Computed values

| Compound | Case | Functional | Remark | Bader charge of the reacting Ta atom at the transition state [e] | Bader charge of the reacting N atom at the transition state [e] | Bader charge of the reacting Mo atom at the transition state [e] | Bader charge of the reacting Cl atom at the transition state [e] |
|---|---|---|---|---|---|---|---|
| bare cubic TaN(100), distorted | reaction MoOCl4 → MoOCl3* + Cl*, 1.54 nm² cell | r2SCAN+rVV10 | a structure isn't fully relaxed; other bonds change too; the ideal slab's distortion is peculiar to this cell | 1.94 | -1.78 | 1.33 | -0.64 |